Computed values

compound & system & theory & remark & result \\
\hline
interstitial hydrogen near the interface between amorphous HfO2 and the underlying amorphous InGaZn4O7 & 5.8 Å into the amorphous HfO2 from interface 2, bonded to 1 O at charge +1, bonded to 2 Hf at charge -1 & HSE & one site in one model; a metastable level; this method missed its lab check & (0/-1) charge transition level above the VBM of amorphous InGaZn4O7 2.05 eV; trap depth below the conduction band of amorphous InGaZn4O7, 0/-1 transition 0.42 eV; (0/-1) charge transition level above the VBM of amorphous HfO2 1.90 eV; trap depth below the conduction band of amorphous HfO2, 0/-1 transition 3.65 eV \\
oxygen vacancy (V_O) close to the interface between amorphous Al2O3 and amorphous InGaZn4O7 & 6.4 Å into the amorphous InGaZn4O7 from interface 1, at a site bonded to 1 Ga + 1 In + 2 Zn & HSE & one site in one model; a metastable level; the glass itself may hold the carrier; this method missed its lab check & (+1/0) charge transition level above the VBM of amorphous InGaZn4O7 1.79 eV; trap depth below the conduction band of amorphous InGaZn4O7, +1/0 transition 0.68 eV; (+1/0) charge transition level above the VBM of amorphous Al2O3 1.47 eV; trap depth below the conduction band of amorphous Al2O3, +1/0 transition 3.97 eV \\